Calculated properties

Within r2SCAN, the (110) surface of rock-salt PbTe (space group Fm-3m) is found to have a surface formation energy of 0.28 J/m^2.